Simulation summary

ωB97M-V//ωB97X-D3(BJ) predicts that electron-impact ion-pair formation from gas-phase AlH(NiPr2) yielding AlH⁻ and rearranged NiPr2⁺ (remark: not checked against measurements) has a thermodynamic energy threshold E_thr at 0 K of 7.28 eV.

B2GP-PLYP-D3(BJ)//ωB97X-D3(BJ) predicts that the gas-phase electron-impact dissociative ionization B(PH3) + e⁻ → B⁺ + PH3 + 2e⁻ (remark: not checked against measurements; a ground state's spin is unsure) has a thermodynamic energy threshold E_thr at 0 K of 8.86 eV.

PBE0-D3(BJ)//ωB97X-D3(BJ) predicts that the ionizing electron–Mo(CO)6 collision producing Mo(CO)5 + CO⁺ + 2e in the gas phase (remark: not checked against measurements) has a thermodynamic energy threshold E_thr at 0 K of 15.71 eV.

CCSD(T)//ωB97X-D3(BJ) gives the gas-phase ion-pair dissociation e⁻ + BeF2 → BeF⁺ + F⁻ + e⁻ (remark: not checked against measurements) a thermodynamic energy threshold E_thr at 0 K of 12.93 eV.

r²SCAN-D4//ωB97X-D3(BJ) predicts that the gas-phase electron-impact dissociative ionization e + MnH(CO)5 → Mn(CO)5⁺ + H + 2e (remark: not checked against measurements) has a thermodynamic energy threshold E_thr at 0 K of 10.65 eV.

ωB97M-V//ωB97X-D3(BJ) predicts that the gas-phase ion-pair formation e⁻ + SiPhCl2 → SiPhCl⁺ + Cl⁻ + e⁻ (remark: not checked against measurements) has a thermodynamic energy threshold E_thr at 0 K of 7.80 eV.

ωB97M-V//ωB97X-D3(BJ) predicts that the gas-phase reaction e + PtBr4 → PtBr3 + Br⁺ + 2e (remark: not checked against measurements; a ground state's spin is unsure) has a thermodynamic energy threshold E_thr at 0 K of 12.93 eV.

B2GP-PLYP-D3(BJ)//ωB97X-D3(BJ) gives the gas-phase dissociative electron attachment e⁻ + ZnMe(Me-amd) → Zn(Me-amd) + CH3⁻ (Me-amd: N,N'-dimethylacetamidinato) (remark: not checked against measurements) a thermodynamic energy threshold E_thr at 0 K of 3.13 eV.

ωB97M-V//ωB97X-D3(BJ) predicts that the gas-phase dissociative electron attachment e⁻ + IrCp(PH3) → Ir(PH3)⁻ + Cp (remark: not checked against measurements; a ground state's spin is unsure) has a thermodynamic energy threshold E_thr at 0 K of 2.73 eV.

r²SCAN-D4//ωB97X-D3(BJ) gives the gas-phase ion-pair formation e⁻ + GeHI2 → GeI2⁺ + H⁻ + e⁻ (remark: not checked against measurements) a thermodynamic energy threshold E_thr at 0 K of 9.71 eV.

PBE0-D3(BJ)//ωB97X-D3(BJ) predicts that the gas-phase dissociative electron attachment e⁻ + SiHFBr2 → SiHBr2 + F⁻ (remark: not checked against measurements) has a thermodynamic energy threshold E_thr at 0 K of 3.01 eV.

B2GP-PLYP-D3(BJ)//ωB97X-D3(BJ) gives the gas-phase dissociative ionization e⁻ + BEt3 → BEt2 + C2H5⁺ + 2 e⁻ (remark: not checked against measurements) a thermodynamic energy threshold E_thr at 0 K of 12.24 eV.

PBE0-D3(BJ)//ωB97X-D3(BJ) gives the gas-phase dissociative ionization e⁻ + c-C3F6O → C2F3O (SMILES F[C]1OC1(F)F) + CF3⁺ + 2 e⁻ (parent molecule: hexafluoropropylene oxide) a thermodynamic energy threshold E_thr at 0 K of 13.07 eV.

B2GP-PLYP-D3(BJ)//ωB97X-D3(BJ) predicts that dissociative attachment (e + Li(O2CH) → O2CH⁻ + Li, gas phase) (remark: not checked against measurements) has a thermodynamic energy threshold E_thr at 0 K of 1.82 eV.

B2GP-PLYP-D3(BJ)//ωB97X-D3(BJ) gives the gas-phase dissociative electron attachment e⁻ + MoCl(PMe3)2 → Mo(PMe3)2 + Cl⁻ (remark: not checked against measurements) a thermodynamic energy threshold E_thr at 0 K of 1.55 eV.

B2GP-PLYP-D3(BJ)//ωB97X-D3(BJ) predicts that the gas-phase ion-pair formation e⁻ + CuCp(PH3) → Cu(PH3)⁺ + Cp⁻ + e⁻ (remark: not checked against measurements) has a thermodynamic energy threshold E_thr at 0 K of 7.77 eV.